Task: estimate the rev-vdW-DF2 result for HfF adsorbed on the Hf/N-terminated HfN(100) surface (remark: the program warned about an electronic state).
Answer: shortest bond from adsorbate Hf to surface N 2.19 Å, shortest bond from adsorbate Hf to surface Hf 3.16 Å and Hf-F bond length within the adsorbate 1.94 Å